low-density non-crystalline InGaZnO4 (mass density 4.75 g/cm³), O atom (bonded to 1 In, 1 Ga and 1 Zn at 1.82 to 2.10 Å) (the lower in coupling of 2 such), defect-free, quenched sample 8 by r2SCAN with semicore states (remark: such values missed their lab check; a learned potential made the glass) => C_Q (e²qQ/h) of ¹⁷O 5.43 MHz
hydroxylated α-quartz SiO2(0001) with 9.7 geminal silanols per nm², etch step (*O)2SiF(OH) + HF(g) → (*O)SiF2(OH) + *OH (HF breaking the Si-O back bond), 1.44 nm² cell by transition-state theory on ωB97M-V//r2SCAN+rVV10 with a CCSD(T) cluster correction (remark: r2SCAN+rVV10 missed its lab check on barriers) => log10 of the pseudo-first-order rate constant in s⁻¹ per free site, from the gas at 1 Torr and 25 °C -20.0, log10 of the pseudo-first-order rate constant in s⁻¹ per free site, from the gas at 1 Torr and 250 °C -10.4, log10 of the pseudo-first-order rate constant in s⁻¹ per free site, from the gas at 1 Torr and 600 °C -5.2, log10 of the rate constant (s⁻¹) from the adsorbed state at 25 °C -16.9, log10 of the rate constant (s⁻¹) from the adsorbed state at 250 °C -4.3, log10 of the rate constant (s⁻¹) from the adsorbed state at 600 °C 2.4